Calculated properties

Crystal; Symmetry; Functional; net magnetic moment μ [μB/atom]
TlCu4Mg8Al3Se16; P-4m2; r2SCANh; 0.00
VRh6Zn5; Cmmm; r2SCAN; 0.00
Y5AgBi3; P63/mcm; r2SCAN; 0.20
Ca4NiFeMo2O12; P-1; r2SCAN+U; 0.00